First-principles data

Compound	Space group	Functional	Result
hexagonal BaAu$_{6}$In$_{4}$	P-6	DFT-r2SCAN	interband contribution to ε$_{2}$ at 3 eV 8.3; interband contribution to ε$_{2}$ at 5 eV 3.8
La2InF2	I4/mmm	DFT-r2SCAN	interband contribution to ε$_{2}$ at 3 eV 9.1; interband contribution to ε$_{2}$ at 5 eV 5.8
orthorhombic Cu$_{6}$GaSi	Pmm2	DFT-r2SCAN	interband contribution to ε$_{2}$ at 3 eV 15; interband contribution to ε$_{2}$ at 5 eV 7.2
monoclinic Hf$_{2}$Zr$_{3}$NbN$_{6}$	C2/m	DFT-r2SCAN	interband contribution to ε$_{2}$ at 0.5 eV 83; interband contribution to ε$_{2}$ at 0.75 eV 78; interband contribution to ε$_{2}$ at 1 eV 70; interband contribution to ε$_{2}$ at 1.25 eV 33; interband contribution to ε$_{2}$ at 1.5 eV 17; interband contribution to ε$_{2}$ at 2 eV 6.4